Simulation summary

[GGA-PBEsol] orthorhombic Ca2 Ga1 Sn1 (space group Amm2), neutral Ga vacancy, 28-atom simulation cell: electronic density of states near the Fermi level (within about 0.4 eV) = 0.441 states/eV per atom
[PET-OMAD-S+D3(BJ) (machine-learned potential)] Sn3S4Se2 (space group Cm): mean atomic volume = 21.9 Å3/atom
[GGA-PBE] orthorhombic Mo3 V1(010) (space group Cmmm), 8.8 Å thin film: E_vac − EF = 4.23 eV
[vdW-DF] tetragonal Co1 Ir1 Si4 (space group P4/mmm): electronic density of states near the Fermi level (within about 0.2 eV) = 0.359 states/eV per atom
[LDA] alpha-MnTe(11-20) (space group P63/mmc), 4.2 Å thin film (remark: not the ground state): E_vac − EF = 5.00 eV [measured: MnTe (P63/mmc): work function 5.14 eV (film, UPS)]
[r²SCAN] LiMnVO4 (space group Cmcm) (remark: not the ground state): highest spin moment of any atom = 4.078 Bohr magnetons
[GGA-PBE] trigonal Li2 Mg1 O8 P2 Pb1 (space group P-3), N substitutional on O (2-fold site), doped with 4.17% nitrogen: total magnetization of the cell = 1 Bohr magnetons, highest spin moment of any atom = 0.484 Bohr magnetons
[LDA] monoclinic Ge1 Si5 W3 (space group Cm), neutral C in an interstitial position, 27-atom simulation cell: electronic density of states near the Fermi level (within about 0.4 eV) = 0.242 states/eV per atom
[GGA-PBEsol] spinel LiTi2S4, neutral Ti vacancy, 28-atom simulation cell: average outward displacement of the defect's nearest neighbors = 0.062 Å, largest host-atom relaxation distance = 0.205 Å
[r²SCAN] C40 NbSi2(0001) (space group P6222), 11.0 Å thin film (remark: doubtful: it includes the strain energy of another functional's geometry): E_surf = 2.41 J/m^2
[CHGNet 0.3.0 (machine-learned potential)] α-Ga(001), 4.6 Å thin film: E_surf = 0.35 J/m^2 [measured: Ga (Cmce): mean surface energy 0.77 J/m² (293 K)]
[PBE0@PBE] orthorhombic S1 Se1 Zn2(010) (space group Pmc21), 20.5 Å thin film: calculated Eg = 3.32 eV